{"formula": "triclinic Fe5V(PO4)6", "sg": "P1", "xc": "r2SCAN+U", "mean Bader basin volume (Fe) [Å³]": 8.4, "mean Bader basin volume (V) [Å³]": 6.8, "mean Bader basin volume (P) [Å³]": 2.8, "mean Bader basin volume (O) [Å³]": 15.0}
{"formula": "AgTeO2F", "sg": "P21/m", "xc": "r2SCAN+rVV10", "mean Bader basin volume (Ag) [Å³]": 19.6, "mean Bader basin volume (Te) [Å³]": 17.7, "mean Bader basin volume (O) [Å³]": 13.1, "mean Bader basin volume (F) [Å³]": 14.7}
{"formula": "orthorhombic YSe2", "sg": "Immm", "xc": "r2SCAN+rVV10", "mean Bader basin volume (Y) [Å³]": 14.9, "mean Bader basin volume (Se) [Å³]": 30.6}
{"formula": "trigonal CrAm6Si2S14", "sg": "P3", "xc": "r2SCAN", "mean Bader basin volume (Cr) [Å³]": 9.9, "mean Bader basin volume (Am) [Å³]": 20.1, "mean Bader basin volume (Si) [Å³]": 5.4, "mean Bader basin volume (S) [Å³]": 25.9}
{"formula": "NbPt12In3", "sg": "P4/mmm", "xc": "r2SCAN", "mean Bader basin volume (Nb) [Å³]": 11.4, "mean Bader basin volume (Pt) [Å³]": 17.2, "mean Bader basin volume (In) [Å³]": 12.9}
{"formula": "orthorhombic K4CaSi3O9", "sg": "Ama2", "xc": "r2SCAN", "mean Bader basin volume (K) [Å³]": 18.7, "mean Bader basin volume (Ca) [Å³]": 12.2, "mean Bader basin volume (Si) [Å³]": 2.9, "mean Bader basin volume (O) [Å³]": 17.1}
{"formula": "tetragonal PdAg12Au3", "sg": "P4/mmm", "xc": "r2SCAN", "mean Bader basin volume (Pd) [Å³]": 17.4, "mean Bader basin volume (Ag) [Å³]": 16.4, "mean Bader basin volume (Au) [Å³]": 19.8}
{"formula": "BaNb2O3(AsO4)2", "sg": "R-3m", "xc": "r2SCAN", "mean Bader basin volume (Ba) [Å³]": 24.8, "mean Bader basin volume (Nb) [Å³]": 8.9, "mean Bader basin volume (As) [Å³]": 7.9, "mean Bader basin volume (O) [Å³]": 16.5}
{"formula": "tetragonal CsNpF8", "sg": "P4/nmm", "xc": "r2SCAN", "mean Bader basin volume (Cs) [Å³]": 34.2, "mean Bader basin volume (Np) [Å³]": 12.1, "mean Bader basin volume (F) [Å³]": 15.4}
{"formula": "orthorhombic Ta3FeN", "sg": "Cmcm", "xc": "r2SCAN", "mean Bader basin volume (Ta) [Å³]": 14.5, "mean Bader basin volume (Fe) [Å³]": 15.4, "mean Bader basin volume (N) [Å³]": 10.0}
{"formula": "YNiGa2", "sg": "Cmcm", "xc": "r2SCAN", "mean Bader basin volume (Y) [Å³]": 15.5, "mean Bader basin volume (Ni) [Å³]": 16.1, "mean Bader basin volume (Ga) [Å³]": 18.5}
{"formula": "triclinic BaCu2SnSe3S", "sg": "P1", "xc": "r2SCAN+rVV10", "mean Bader basin volume (Ba) [Å³]": 27.2, "mean Bader basin volume (Cu) [Å³]": 17.3, "mean Bader basin volume (Sn) [Å³]": 19.4, "mean Bader basin volume (Se) [Å³]": 32.4, "mean Bader basin volume (S) [Å³]": 27.0}
{"formula": "hexagonal La3IrGa3Si2", "sg": "P-62m", "xc": "r2SCAN", "mean Bader basin volume (La) [Å³]": 22.0, "mean Bader basin volume (Ir) [Å³]": 25.0, "mean Bader basin volume (Ga) [Å³]": 18.3, "mean Bader basin volume (Si) [Å³]": 26.0}
{"formula": "Sr3Ni3Cu", "sg": "Cmcm", "xc": "r2SCAN", "mean Bader basin volume (Sr) [Å³]": 20.6, "mean Bader basin volume (Ni) [Å³]": 23.2, "mean Bader basin volume (Cu) [Å³]": 22.1}
{"formula": "tetragonal Y2CuAu3", "sg": "P4mm", "xc": "r2SCAN", "mean Bader basin volume (Y) [Å³]": 14.3, "mean Bader basin volume (Cu) [Å³]": 17.8, "mean Bader basin volume (Au) [Å³]": 24.8}
{"formula": "tetragonal Y2Pd4ZnSi3", "sg": "P-4m2", "xc": "r2SCAN", "mean Bader basin volume (Y) [Å³]": 15.4, "mean Bader basin volume (Pd) [Å³]": 20.6, "mean Bader basin volume (Zn) [Å³]": 13.5, "mean Bader basin volume (Si) [Å³]": 15.4}